Compound & Symmetry & Case & Theory & Result \\
\hline
BSCl & P2_1/m, No. 11 & - & vdW-DF3-opt1 & lowest zone-center optical phonon frequency (negative if imaginary) 88.91 cm-1 \\
PbRuTeO6 & P312, No. 149 & under 2.5 GPa pressure & CAM-B3LYP & computed E_gap 5.12 eV \\
TiNbMoIr & F-43m, No. 216 & - & r2SCAN & volume 15.7 A^3/atom \\
Cd2Ga2S5 & P-3m1, No. 164 & - & rVV10 & lowest zone-center optical phonon frequency (negative if imaginary) 36.53 cm-1 \\